First-principles data

DFT (r2SCAN) predicts that rhombohedral Co2GeSi (space group No. 146) has a cell length a of 6.327 Å and a c-axis lattice parameter of 15.57 Å. DFT (PBEsol) predicts that the (110) cubic Rb2LaOsO6 surface (space group No. 225) (film thickness 12.1 Å) has a work function Φ of 3.7 eV.